cubic Fe$_7$Pt (space group Im$\bar{3}$m, #229) by GGA-PBEsol -> ω$_p$ for majority-spin electrons 4.5 eV, majority-spin electronic density of states N_↑(E$_F$) 0.26 per eV per atom, λ (majority spin) 0.093, spin-resolved λ$_{tr}$ for the majority channel 0.10, Drude plasma energy ħω_p in the minority-spin channel 3.0 eV, N(E$_F$) for minority spin 0.38 per eV per atom
monoclinic NiPtZn (space group C2/m, #12) by r²SCAN -> EFG V$_{zz}$ (Pt) 12.4 ×10²¹ V/m², electric field gradient asymmetry η at the platinum nucleus 0.10
niobium ditelluride (20$\bar{1}$) on top of silicon(111) by r2SCAN+rVV10 (remark: this method failed a lab check: work of separation) -> W$_{sep}$ 1.23 J/m^2
rutile titanium dioxide, platinum replacing titanium (Pt$_{\mathrm{Ti}}$), in the growth that favours it most by r2SCAN with HSE06 band edges -> formation energy at the VBM for charge state +2 -1.09 eV, formation energy at the VBM for charge state +1 -0.41 eV, formation energy at the VBM for charge state 0 0.42 eV
tetragonal Ni$_2$IrPdSi$_2$ (space group P4mm, #99) by r²SCAN -> modulus of the iridium nuclear quadrupole coupling e²Qq/h 310 MHz, max. NQR freq. (Ir) 155 MHz
orthorhombic TaNiB$_2$ (space group Pnma, #62), holes in the valence band by r2SCAN + spin-orbit coupling (remark: The undoped crystal's own electrons and holes change the coefficient by 10 μV/K or more up to 10²¹ per cm³ at 300 K, up to 10²¹ at 600 K and up to 10²¹ at 900 K, and the second set's often at heavier doping and lower temperature too. Those values hang on the overlap, and on giving electrons and holes the same relaxation time. r2SCAN can close a real gap. HSE06 gives these bands no gap) -> thermopower S with 1e+20 carriers/cm³ at 600 K 3 uV/K
monoclinic CuCoOS (space group P2$_1$/m, #11) by r2SCAN + spin-orbit coupling -> orbital moment μ$_L$ of S for b-axis magnetisation 0.004 μB
monoclinic CuCr$_3$O$_8$ (space group C2/m, #12) by HSE -> theoretical direct band gap 0.96 eV
tetragonal CuCd$_2$InS$_4$ (space group I$\bar{4}$2m, #121) by GW (G₀W₀@r2SCAN) -> theoretical E$_{gap}$ 1.36 eV
orthorhombic CrNi$_2$Pd$_6$ (space group Fmmm, #69) by r2SCAN + spin-orbit coupling -> magnetocrystalline anisotropy K 0.054 MJ/m³, magnetocrystalline anisotropy (MCA) 0.014 meV per magnetic atom
Ge5Te4Se (space group C2/m), electrons by HSE06 + spin-orbit coupling -> highest power factor normalised by the relaxation time at 900 K 330 ×10¹⁰ W/(m K² s)
triclinic AsTeSe$_2$ (space group P1, #1) by HSE06 + spin-orbit coupling -> intrinsic thermopower at 600 K -154 uV/K
orthorhombic La$_2$Mg$_4$FePt (space group Amm2, #38) by r2SCAN + spin-orbit coupling -> magnetocrystalline anisotropy K 0.57 MJ/m³, magnetocrystalline anisotropy (MCA) 0.67 meV per magnetic atom
orthorhombic Ca$_3$IrIn (space group Fmmm, #69), 193Ir Mössbauer spectrum by r²SCAN -> Ir quadrupole splitting -4.31 mm/s, EFG V$_{zz}$ (Ir) -26.2 ×10²¹ V/m², electric field gradient asymmetry η at the iridium nucleus 0.64
tetragonal MnRh$_4$CuAl$_2$ (space group P4/mmm, #123) by r2SCAN + spin-orbit coupling -> magnetocrystalline anisotropy K 0.16 MJ/m³, magnetocrystalline anisotropy (MCA) 0.11 meV per magnetic atom
monoclinic Eu$_5$Re$_2$O$_{12}$ (space group C2/m, #12) by r²SCAN -> number of 2p electrons per oxygen atom in filled states 4.8, occupied O 2p band center relative to the Fermi level -4.23 eV
CeAmIn6 (space group P4/mmm) by r²SCAN -> N_5d(E$_F$) of Ce in states/(eV·Ce atom) 0.54, N_4f(E$_F$) of Ce in states/(eV·Ce atom) 0.68, N_6d(E$_F$) of Am in states/(eV·Am atom) 0.50, N_5f(E$_F$) of Am in states/(eV·Am atom) 0.40, N_5s(E$_F$) of In in states/(eV·In atom) 0.064, N_5p(E$_F$) of In in states/(eV·In atom) 0.25
tetragonal Ra$_3$Yb$_2$O$_5$Te (space group P4/mmm, #123) by r²SCAN -> net spin moment 0.00 μB/atom
Bi4As2S3 (space group P-3m1) by r2SCAN + spin-orbit coupling (remark: The undoped crystal's own electrons and holes change the coefficient by 10 μV/K or more up to 10¹⁹ per cm³ at 300 K, up to 10²⁰ at 600 K and up to 10²⁰ at 900 K, and the second set's often at heavier doping and lower temperature too. Those values hang on the gap, and on giving electrons and holes the same relaxation time. r2SCAN usually makes a gap too narrow. HSE06 gives these bands a gap of 0.10 eV) -> Seebeck coefficient S$_a$ of the undoped material at 600 K 19 uV/K, Seebeck coefficient S$_a$ of the undoped material at 900 K -1 uV/K
orthorhombic LaY$_2$Ni (space group Pnma, #62) by r²SCAN -> EFG V$_{zz}$ (Ni) 9.07 ×10²¹ V/m², electric field gradient asymmetry η at the nickel nucleus 0.51, modulus of the nickel nuclear quadrupole coupling e²Qq/h 35.5 MHz, max. NQR freq. (Ni) 18.5 MHz
orthorhombic Zr$_2$IrPt (space group Pmc2$_1$, #26), 193Ir Mössbauer spectrum by r²SCAN -> Ir quadrupole splitting 2.65 mm/s, EFG V$_{zz}$ (Ir) 17.2 ×10²¹ V/m², electric field gradient asymmetry η at the iridium nucleus 0.02
monoclinic Li$_2$B$_2$O$_4$(OH)$_4$ (space group P2$_1$/c, #14), at 300 K by r2SCAN+rVV10 -> C$_v$-weighted anharmonic phonon linewidth as % of frequency 3.7
tetragonal Fe$_2$CoGe (space group P4/mmm, #123) by r2SCAN + spin-orbit coupling -> orbital moment per Fe atom (M ∥ c) 0.053 μB, m$_L$(Fe) with spins along the a direction 0.055 μB
tetragonal Cs2US2Cl2 (space group I4/mmm) by r2SCAN+rVV10 -> centre of gravity of the occupied S 3p states with respect to the top of the valence band -2.40 eV, number of 3p electrons per chlorine atom in filled states 5.6, centre of gravity of the occupied Cl 3p states with respect to the top of the valence band -3.78 eV